First-principles data

crystal; system; method; remark; quadrupole coupling eQVzz/h of ⁹¹Zr [MHz]; net spin on the atom (in its Voronoi cell) [electrons]
monoclinic ZrO2; lanthanum atom occupying a zirconium lattice site paired with a hafnium atom occupying a zirconium lattice site, charge 0, spin 1/2, about C1 symmetry, nucleus: Zr with 7 O at 2.01 to 2.35 Å, 2.12 Å from the atom with the most spin; r2SCAN on HSE06 geometries; a lower, rearranged state exists; -43.2; -0.013